{"compound": "•Si(Si)_3 with added OH near the interface between HfSiO4 and Si(001)", "system": "top interface HfSiO4/Si(001), no. 1, 0.7 Å on the Si side", "method": "HSE06", "remark": "one site in one model; the site was built around H, so may be tight; a lower structure may be missing; its depth differs with its charge; not checked against measurements", "energy of the passivation reaction with O2 and H2 molecules as atom reservoirs, Fermi level at the mid-gap of Si, exothermic < 0 [eV]": -4.10, "defect passivation energy with H2O as the reactant and 1/2 H2 as the byproduct (Fermi energy at the center of the silicon bandgap, negative if exothermic) [eV]": -1.49}
{"compound": "N dangling bond (backed by two Si) with added OH near the interface of nitrided SiO2 on Si(001)", "system": "distance from interface 2 into the amorphous SiO2: 2.0 Å", "method": "HISS", "remark": "one site in one model; the site was built around H, so may be tight; a lower structure may be missing; not checked against measurements", "energy of the passivation reaction with O2 and H2 molecules as atom reservoirs, Fermi level at the mid-gap of Si, exothermic < 0 [eV]": -1.61, "defect passivation energy with H2O as the reactant and 1/2 H2 as the byproduct (Fermi energy at the center of the silicon bandgap, negative if exothermic) [eV]": 1.14}
{"compound": "a Ge dangling bond (backed by three Ge) with added OH near the interface of GeO2 on Ge(001)", "system": "1.5 Å into the Ge from interface 2", "method": "HSE06", "remark": "one site in one model; the site was built around H, so may be tight; a lower structure may be missing; not checked against measurements", "energy of the passivation reaction with O2 and H2 molecules as atom reservoirs, Fermi level at the mid-gap of Ge, exothermic < 0 [eV]": -2.94, "defect passivation energy with H2O as the reactant and 1/2 H2 as the byproduct (Fermi energy at the center of the germanium bandgap, negative if exothermic) [eV]": -0.32}